Calculated properties

| formula | space group | case | functional | remark | calculated VBM–CBM gap [eV] | measured |
|---|---|---|---|---|---|---|
| Ca2Cs4Te3S | Cm, No. 8 | +1.5% shear deformation between [001] and [010] | HSE06 | - | 3.0 | - |
| GaAl3InBAs6 | Cm | - | HSE06 | - | 0.9 | - |
| Sc3CdN | Pm-3m, No. 221 | using the MgSc3N cell parameters | r²SCAN | - | 0.0 | - |
| NiTi | P21/m | +1% uniaxial strain along [100] | HSE06 | - | 0.0 | unstrained NiTi (martensite, P21/m): band gap 0 eV (metallic, no gap) |
| MgZnO2 | P-4m2 | -1% biaxial strain in the (001) plane | HSE06 | - | 3.4 | Mg0.5Zn0.5O (alloy): band gap 4.5 eV (film) |
| CdAg2SiS3Te | Cm, No. 8 | - | M06 | - | 2.0 | - |
| MgTe | R-3m, No. 166 | under uniaxial strain of +2% in the [11-20] direction, other dimensions fixed | DSH | - | 3.4 | unstrained MgTe (phase not stated): band gap 3.6 eV |
| Ge5HfN8 | R-3m, No. 166 | - | GLLB-SC | - | 2.0 | - |
| MnFe2Ge | Fm-3m | - | r²SCAN | - | 0.0 | - |
| Ga2InAsSb2 | P3m1, No. 156 | - | HISS | - | 0.0 | - |
| SrO | P6_3/mmc, No. 194 | relaxed from P63/mmc | r2SCAN0 | - | 4.9 | SrO (phase not stated): band gap 5.7 eV (indirect, approximate) |
| ZnMgSe2 | R-3m, No. 166 | - | PBEsol | - | 0.3 | - |
| Sn3Ca2O8 | C2/m, No. 12 | uniaxial [010] strain of +2% | TASK | - | 4.3 | - |
| Rh10RuFe | C2/m, No. 12 | - | HSE06 | not the ground state | 0.0 | - |
| LiMoTa2 | P4/mmm, No. 123 | - | HSEsol | - | 0.0 | - |
| Ru2Ni | P-3m1, No. 164 | - | r2SCAN+rVV10 | - | 0.0 | - |
| B3PAsSb | Cm | +0.8% uniaxial strain along [100] | HSE06 | - | 1.3 | - |
| CuAg2Mg | I4/mmm, No. 139 | under biaxial strain of -2.4% in the (110) plane | HSE12s | - | 0.0 | - |
| Be2MgAs2 | P-3m1, No. 164 | - | PBEsol | - | 0.3 | - |
| BeCsBr3 | Cmc2_1, No. 36 | - | evGW0@PBEsol | - | 7.1 | - |
| Y3Se2SF3 | R32, No. 155 | - | r²SCAN | - | 2.0 | - |
| CuPdCaGe2 | I-4m2, No. 119 | - | WC | - | 0.0 | - |
| AgGaTe2O8 | C2/m | - | HSE06 | doubtful: it relaxed to a cell whose proportions differ from the given one's by over 8% | 2.1 | - |
| rhombohedral Bi2Te3 | - | - | rVV10 | - | 0.2 | band gap 0.15 eV (300 K) |